Computed values

| formula | space group | case | functional | remark | defect formation enthalpy ΔHf [eV] |
|---|---|---|---|---|---|
| Zr2TiGeO8 | C222 | neutral vacancy on the Zr sublattice, 48-atom cell, from the pure elements | r2SCAN+D3(BJ) | - | 16.7 |
| K3ZnF6 | I4/m | neutral native F interstitial, 30-atom cell, from the pure elements | SevenNet-l3i5 (machine-learned potential) | - | -0.3 |
| Hf2CoNi2Si4 | P3m1 | neutral native Si interstitial, 36-atom cell, from the pure elements | DFT-PBEsol | - | -1.1 |
| La3TiAl2O9 | Cmmm | neutral vacancy on the Al sublattice, 30-atom cell, from the pure elements | MACE-MPA-0 (machine-learned potential) | - | 5.5 |
| BaMnIrAs2 | I-4m2 | neutral Mn antisite on the Ir site, 25-atom cell, from the pure elements | DFT-r2SCAN | not the ground state | -0.3 |
| Ca2Au3Sn2 | C2/m | neutral Sn vacancy (13-fold site), 42-atom cell, from the pure elements | DFT-HSE06 | doubtful: it includes the strain energy of another functional's geometry | 1.4 |
| La2Au3ZnGa4 | P-4m2 | neutral H interstitial, 30-atom cell, from the pure elements | DFT-r2SCAN | - | 0.0 |
| Sc5Rh6Ga | Immm | neutral Sc vacancy (site 3 of 3), 24-atom cell, from the pure elements | DFT-r2SCAN | - | 3.6 |
| WMo3S3Te5 | Pm | neutral vacancy on the Mo sublattice (site 3 of 3), 24-atom cell, from the pure elements | rev-vdW-DF2 | doubtful: it includes the strain energy of another functional's geometry | 3.7 |
| ZrBr2I2 | P-1 | neutral Cu interstitial, 30-atom cell, from the pure elements | r2SCAN+rVV10 | doubtful: it includes the strain energy of another functional's geometry | 1.4 |
| BaAu4In6 | P-6m2 | neutral Au-on-In antisite (11-fold site), 33-atom cell, from the pure elements | optB88-vdW | doubtful: it includes the strain energy of another functional's geometry | -0.1 |
| In5AlN6 | P3m1 | neutral Al-on-In antisite (site 2 of 5), 36-atom cell, from the pure elements | SevenNet-l3i5 (machine-learned potential) | - | -2.8 |
| Fe2GaAl | Fm-3m | neutral vacancy on the Ga sublattice, 32-atom cell, from the pure elements | DFT-r2SCAN | doubtful | -0.2 |
| TaRu5Al4 | P-1 | neutral vacancy on the Ru sublattice (next to 6 Al, 6 Ru and 2 Ta), 30-atom cell, from the pure elements | DFT-r2SCAN | - | 2.2 |
| Pd3Se | P1 | neutral vacancy on the Pd sublattice (9-fold site), 32-atom cell, Se-rich | DFT-HSE06 | doubtful: it includes the strain energy of another functional's geometry | 0.6 |
| Mg2Zn4SSe5 | P3m1 | neutral Zn antisite on the Mg site (site 1 of 2), 48-atom cell, from the pure elements | r2SCAN+D3(BJ) | - | 1.2 |
| BaCaTa2O6 | P4/mmm | neutral vacancy on the O sublattice (6-fold site), 30-atom cell, from the pure elements | SevenNet-l3i5 (machine-learned potential) | doubtful: a label or description may not fit the structure that was computed | 6.0 |
| MnPd5Bi | P4/mmm | neutral Mn antisite on the Pd site (10-fold site), 28-atom cell, from the pure elements | DFT-r2SCAN | doubtful: it includes the strain energy of another functional's geometry | 0.1 |
| In3Au3PdSn2 | P3m1 | neutral In vacancy (4-fold site), 36-atom cell, from the pure elements | DFT-HSE06 | doubtful: it includes the strain energy of another functional's geometry | 0.8 |
| Ti5In | P-62m | neutral vacancy on the In sublattice, 36-atom cell, In-rich | DFT-PBEsol | - | 3.3 |
| Ta4Co3 | P6/mmm | neutral B interstitial, 28-atom cell, Co-rich | DFT (LDA) | doubtful: it includes the strain energy of another functional's geometry | -0.1 |
| VHf3TaS10 | P3m1 | neutral native Hf interstitial, 45-atom cell, from the pure elements | r2SCAN+D3(BJ) | - | -1.4 |
| HfFePdAl | I-4m2 | neutral Al antisite on the Pd site, 32-atom cell, from the pure elements | DFT-r2SCAN | - | 1.0 |
| KYIn2I6 | R3 | neutral vacancy on the I sublattice (4-fold site), 30-atom cell, from the pure elements | r2SCAN+D3(BJ) | doubtful: it includes the strain energy of another functional's geometry | 3.3 |